{"formula": "Si(100)-(2×1), with one H on each dimer atom", "case": "band of the bend of SiH bonded to three Si (2 modes per cell) at the reacting site after the step Si-H* + MoO2Cl2 → Si-MoO2Cl* + HCl, 1.2 nm² cell", "xc": "PBEsol", "remark": "not checked against measurements; the product may have lower forms; rough, from few k-points", "in-plane IR intensity per cell (x + y) [km/mol]": 530}
{"formula": "α-Al2O3(0001) (hydroxylated, bridging OH: 15.3 nm⁻²)", "case": "band of the bend of OH bonded to two Al (the highest in wavenumber of 4 such; one mode per cell) at the reacting site after the step O-H* + O-HfCl3* → (O)2HfCl2* + HCl (earlier: HfCl4 binds at O-H and loses Cl as HCl), cell covering 1.4 square nanometres", "xc": "PBEsol", "remark": "not checked against measurements; the product may have lower forms; rough, from few k-points", "in-plane IR intensity per cell (x + y) [km/mol]": 0.7}